Q: What does ωB97M-V/C-PCM//B3LYP-D4 with no outer waters and a literature proton hydration energy give for the aqueous half-reaction [RuF5(H2O)]⁻ + e⁻ ⇌ [RuF5(H2O)]²⁻ (remark: the same calculation in ωB97M-V/SMD missed its lab check)?
A: The standard reduction potential E° versus the standard hydrogen electrode is 0.36 V.

Q: What does r²SCAN give for hydrogen substituting for oxygen (H_O) in a-InGaZnO4 at a low density of 4.75 g/cm³ (charge -1, with H bonded to Ga at 1.55 Å, and 2.69 Å from the nearest O) (remark: a learned potential made the glass; this method's wavenumbers just missed their lab check)?
A: The highest H vibrational frequency in the harmonic approximation is 1921 1/cm and the Bader charge of H is -0.39 e.

Task: estimate the scalar-relativistic LDA result for a free pair of neutral hydrogen and xenon atoms (lowest electronic state found, relative to the separate atoms) (remark: not checked against measurements).
Answer: interatomic potential energy U(r) at r = 1.2 Å 6.735 eV, interatomic potential energy U(r) at r = 1.3 Å 4.589 eV, interatomic potential energy U(r) at r = 1.4 Å 3.154 eV, interatomic potential energy U(r) at r = 1.5 Å 2.176 eV, interatomic potential energy U(r) at r = 1.6 Å 1.499 eV and interatomic potential energy U(r) at r = 1.8 Å 0.685 eV

Task: estimate the rev-vdW-DF2 result for the reaction Co(CO)3(NO)(g) + 2 SiH4(g) → CoSi2(s) + 3 CO(g) + 3/2 H2(g) + NH3(g) + H2O(g) (remark: this method missed its lab check, putting depositions too far uphill).
Answer: reaction energy (electronic) -2.14 eV, Gibbs reaction energy at 200 °C, all gases at 1 bar each -4.03 eV, Gibbs reaction energy at 300 °C, all gases at 1 bar each -4.46 eV and Gibbs reaction energy at 400 °C, all gases at 1 bar each -4.89 eV

Task: estimate the ωB97X-D3(BJ) result for the product complex of the gas-phase ligand exchange WF6 + Al(N(CH3)2)3 → W(N(CH3)2)F5 + Al(N(CH3)2)2F (singlet).
Answer: r_Al–F (bond formed during the reaction) 1.79 Å and Mayer bond order (MBO) of the Al–F bond created during the reaction 0.62

Task: estimate the LDA result for monoclinic ZrO2 (P21/c), 6.25% Si on cation sites, with adjacent dopant planes stacked along the polar phase's c axis (stress-free, Zr30Si2O64 cell) (remark: not checked against measurements).
Answer: orientationally averaged ε∞ 5.14

Task: estimate the r2SCAN-D4//ωB97X-D3(BJ) result for the electron-attachment-induced fragmentation of vapor-phase WO2H into WO2⁻ and neutral H (remark: not checked against measurements).
Answer: 0 K thermochemical limit for the reaction 1.24 eV

Q: What does a collision-limit estimate on ωB97M-V//PBE0-D3(BJ) give for the gas-phase reaction V(nPr)Cl3 → VCl3 + nPr (remark: not checked against measurements; unsure, as CCSD(T) disagrees)?
A: The upper bound on log10(k∞/s⁻¹) at 200 °C is 2.1, the upper bound on log10(k∞/s⁻¹) at 300 °C is 5.2 and the upper bound on log10(k∞/s⁻¹) at 400 °C is 7.3.